Pca2_1 HfO2:(La,Y) with 3.12% La and 3.12% Y on the cation sublattice and 1.56% charge-compensating V_O on the O sublattice, fully relaxed, one Hf30LaYO63 SQS, uniform switching through the tetragonal P4_2/nmc structure | HSE06 on r²SCAN+rVV10 geometries (remark: not checked against measurements; the tetragonal structure is distorted) | polarization reversal barrier: 59.9 meV per formula unit